{"formula": "WPtNi2 (100)", "sg": "No. 119", "case": "7.3 Å film", "xc": "vdW-DF-C09", "vacuum work function [eV]": 4.89}